DFT results

When missing O atom with F added, near the boundary of amorphous Al2O3 on amorphous SiO2 (1.7 Å deep in a-SiO2, measured from interface 1) is calculated with r2SCAN meta-GGA (remark: one site in one model; includes a wider rearrangement of the stack; not checked against measurements), the binding energy Eb referenced to an isolated F atom, positive for a bound state, for the Fermi level at the conduction band minimum of amorphous Al2O3 is 5.33 eV.
When a Si dangling bond (backed by three Si) with added F near the interface of HfO2/SiO2 on Si(001) (model 2) (in the silicon, 0.8 Å away from interface 1 with SiO2, top (001) face) is calculated with HISS (remark: one site in one model; the site was built around H, so may be tight; a lower structure may be missing; not checked against measurements), the Eb(F) at constant q = 0 (vs. free F atom, Eb > 0 means bound) is 5.80 eV, the binding energy relative to an isolated F atom with the Fermi level at the Si valence band maximum (positive = bound) is 5.65 eV, the fluorine binding energy referenced to the free atom for a Fermi level in the middle of the silicon band gap (positive when bound) is 5.80 eV and the Eb vs. free F atom (EF = EC of Si, positive if bound) is 5.55 eV.
We ran r2SCAN meta-GGA on a dangling-bond center Ga2Al≡N• with added F near the interface of Al2O3-capped Al0.25Ga0.75N(0001) (1.3 Å into the Al0.25Ga0.75N from its (000-1) nitrogen-face interface with Al2O3 (interface 2)) (remark: one site in one model; the site was built around H, so may be tight; a lower structure may be missing; the passivant doesn't stay bonded at the defect; the defect moves or rebonds away from this site; not checked against measurements) and found that its Eb(F) at constant q = -1 (vs. free F atom, Eb > 0 means bound) is 2.91 eV, its F binding energy relative to the gas-phase atom (positive when bound, EF midway between the VBM and CBM of Al0.25Ga0.75N) is 2.91 eV and its E_bind(F) (isolated-atom reference, exothermic positive, EF = E_CBM of Al0.25Ga0.75N) is 4.26 eV.
We ran HSE06 hybrid DFT on a nitrogen dangling bond with three Ga neighbours plus an added F atom, near the interface of a HfO2 on GaN(0001) stack (1.2 Å into the GaN from its (000-1) nitrogen-face interface with HfO2 (interface 2)) (remark: one site in one model; the site was built around H, so may be tight; a lower structure may be missing; the passivant doesn't stay bonded at the defect; the defect moves or rebonds away from this site; its depth differs with its charge; not checked against measurements) and found that its F binding energy relative to the gas-phase atom (positive when bound, EF midway between the VBM and CBM of GaN) is 2.93 eV and its E_bind(F) (isolated-atom reference, exothermic positive, EF = E_CBM of GaN) is 4.53 eV.
We ran r2SCAN+rVV10 on an N vacancy with added F near the interface of h-BN on monolayer WSe2 (1.9 Å into the h-BN from interface 1) (remark: one site in one model; includes a wider rearrangement of the stack; its depth differs with its charge; not checked against measurements) and found that its Eb(F) at constant q = 0 (vs. free F atom, Eb > 0 means bound) is 6.10 eV, its passivation energy relative to a free F atom (positive for binding), EF at the valence-band edge of monolayer WSe2 is 4.67 eV, its Eb (>0 bound, free F atom reference) at midgap EF in ML WSe2 is 5.37 eV and its binding energy (positive if bound) relative to a free F atom, Fermi level at the CBM of monolayer WSe2 is 6.08 eV.
When an interfacial As dangling bond backed by two Ga and one Al, with F added, in Al2O3 on As-terminated GaAs(001) (1.0 Å from interface 2 on the GaAs side, bottom As-terminated GaAs(001) surface in contact with Al2O3) is calculated with HISS (remark: one site in one model; the site was built around H, so may be tight; a lower structure may be missing; the passivant doesn't stay bonded at the defect; includes a wider rearrangement of the stack; the defect moves or rebonds away from this site; not checked against measurements), the Eb(F) at constant q = -1 (vs. free F atom, Eb > 0 means bound) is 5.17 eV and the F binding energy relative to the gas-phase atom (positive when bound, EF midway between the VBM and CBM of GaAs) is 4.27 eV.
When the oxygen vacancy with an added fluorine atom near the interface of Al2O3 deposited on GaN(0001) (Al2O3/GaN interface #1 (Ga-polar, (0001)), 4.8 Å on the amorphous Al2O3 side) is calculated with r2SCAN meta-GGA (remark: one site in one model; not checked against measurements), the Eb(F) at constant q = +1 (vs. free F atom, Eb > 0 means bound) is 7.46 eV and the E_bind(F) (isolated-atom reference, exothermic positive, EF = E_CBM of GaN) is 6.22 eV.
When missing O atom with F added, near the boundary of amorphous HfO2 on amorphous Al2O3 (5.0 Å deep in a-Al2O3, measured from interface 1) is calculated with HISS (remark: one site in one model; includes a wider rearrangement of the stack; an unsure charge correction; not checked against measurements), the Eb(F) at constant q = +1 (vs. free F atom, Eb > 0 means bound) is 7.09 eV.